Calculated properties

| crystal | space group | method | result |
|---|---|---|---|
| Ca3Zn(SeO3)4 | I41/a | r2SCAN shifted to the HSE06 gap | energy at which direct absorption first reaches 1 per micrometre 5.95 eV; calculated offset of the absorption onset above the band gap 0.15 eV; energy at which direct absorption first reaches 10 per micrometre 6.03 eV; coefficient of direct absorption for 589 nm light 0.00 per μm; η_max of an ideal 0.5 μm thick solar cell (direct transitions only) 0.0 % |
| Pd3RhSn4 | Pm | DFT-r2SCAN | electronic density of states at the Fermi level N(EF) 0.25 per eV per atom |